DFT results

| formula | symmetry | system | method | remark | log₁₀ Keq for the pairing reaction X + Y ⇌ XY at 100 °C (dilute limit, concentrations normalized per host atom) | log₁₀ Keq for the pairing reaction X + Y ⇌ XY at 400 °C (dilute limit, concentrations normalized per host atom) |
|---|---|---|---|---|---|---|
| Cu | Fm-3m | Ni-B pair (Ni on Cu's site and interstitial B), 108-site supercell | RPBE on rescaled r²SCAN geometries | not checked against measurements; the lone B has another site of nearly the same energy; only an order of magnitude, with no vibrational entropy | 6.7 | 4.1 |
| Mo | No. 229 | Mn_Mo–Mn_Mo defect pair, 108-atom host supercell | r2SCAN | not checked against measurements; the functionals find different magnetic states; this functional magnetizes the host in some of these cells, perhaps spuriously; only an order of magnitude, with no vibrational entropy | 1.3 | 1.0 |